DFT results

According to vdW-DF-C09, La2 Pd1 Sn1 (space group No. 123) (remark: doubtful: it includes the strain energy of another functional's geometry) has an energy of mixing from Pd3Sn and La3Sn in the Pm-3m structure of -137.4 meV/atom. According to PBEsol, La1 Pd5 Sn2 (space group No. 139) (remark: doubtful: the cell and its end members may not have kept one structure) has an energy of mixing from Pd3Sn and La3Sn in the Pm-3m structure of -22.44 meV/atom. According to vdW-DF-C09, La5 Pd1 Sn2 (space group No. 139) (remark: doubtful: it includes the strain energy of another functional's geometry) has an energy of mixing from Pd3Sn and La3Sn in the Pm-3m structure of 16.58 meV/atom.